alpha-Al2O3 [R-3c], Ca on Al's site next to Si on Al's site, charge -2, C1 symmetry, local vibrational mode: the only one, mainly a stretch of O-Si by r²SCAN (remark: its lab check passed, but had no case like this) => Δω_harm (²⁸Si→³⁰Si at defect Si) -5.3 1/cm, harmonic isotopic shift on replacing ¹⁶O with ¹⁸O at a site 1.66 Å from the defect's Si -24.6 1/cm
2H-tungsten diselenide, Mo-on-W substitution neighboring the H interstitial, 2H polytype, at the measured lattice, charge 0, C2v symmetry, local vibrational mode: the 3rd highest of 3 by r²SCAN => harmonic frequency shift on replacing the defect's hydrogen with deuterium -248.9 1/cm, harmonic H/D frequency ratio with the defect's H replaced by D 1.410